{"formula": "ordered GaAs₀.₅Sb₀.₅", "sg": "P3m1", "case": "(11-20) surface plane, 4.2 Å thick film", "xc": "PBE+D3(BJ)", "remark": "doubtful: it includes the strain energy of another functional's geometry", "surface energy σ [J/m²]": 0.5}
{"formula": "ordered BiSbSe₀.₅Te₂.₅", "sg": "Pm", "case": "2D form, 2 monolayers", "xc": "rev-vdW-DF2", "remark": "doubtful", "electron affinity [eV]": 4.6}
{"formula": "Hg3AsSe3SI", "sg": "P63mc", "xc": "HSE06@PBE", "calculated Eg [eV]": 2.1}
{"formula": "ordered AlP₀.₅Sb₀.₅", "sg": "P3m1", "case": "(11-20) surface plane, 4.1 Å thick film", "xc": "PBEsol", "electron affinity [eV]": 3.9}
{"formula": "NbTa₂Ge₆", "sg": "C222", "xc": "r2SCAN+rVV10", "electronic DOS in a window of about ±0.4 eV centered on the Fermi energy [states/eV per atom]": 0.315}
{"formula": "AlInCO", "sg": "P3m1", "case": "(11-20) surface plane, 8.5 Å thick film", "xc": "PBE+D3(BJ)", "work function Φ [eV]": 4.3}
{"formula": "AlHf2VO8", "sg": "I-4", "case": "neutral Hf vacancy (site 1 of 2), 24-atom cell", "xc": "r2SCAN", "total magnetization of the cell [μB]": 4, "largest local magnetic moment (spin contribution) [μB]": 0.661}
{"formula": "SnHfO₄", "sg": "I4₁md", "case": "(110) surface plane, 4.8 Å thick film", "xc": "LAK", "VBM depth below vacuum [eV]": 8.2}